{"formula": "Eu(OH)2Cl", "sg": "P21/m", "xc": "hybrid DFT (HSE06)", "computed band-gap energy [eV]": 2.83}
{"formula": "SrAu10Bi", "sg": "Pmmm", "xc": "DFT (r2SCAN)", "color coordinate L*": 81, "colour parameter a*": 2, "b* (CIELAB color)": 10, "CIELAB chroma C*": 10}